Computed values

HSE06 gives Li on Al's site in wurtzite AlN in P63mc (charge -1, spin 1/2, about C3v symmetry, nucleus: Al with 4 N at 1.89 to 1.91 Å, 2.83 Å from the atom with the most spin) a ²⁷Al nuclear quadrupole coupling constant (NQCC) of 2.08 MHz, an electric field gradient asymmetry parameter of 0.00, a local spin population from Voronoi analysis of -0.003 electrons, a net s-electron spin within the atom's projector augmented-wave sphere of 0.001 electrons, a PAW-sphere p spin population of the atom of -0.002 electrons and a d-projected spin magnetization within the atom's PAW sphere of -0.001 electrons.
r2SCAN on HSE06 geometries predicts that a Tc dopant on an Al site in alpha-Al2O3 (charge +2, spin 1, about C1 symmetry, nucleus: Al with 6 O at 1.79 to 2.12 Å, 2.88 Å from the atom with the most spin) has a ²⁷Al nuclear quadrupole coupling constant (NQCC) of -3.66 MHz and a local spin population from Voronoi analysis of 0.004 electrons.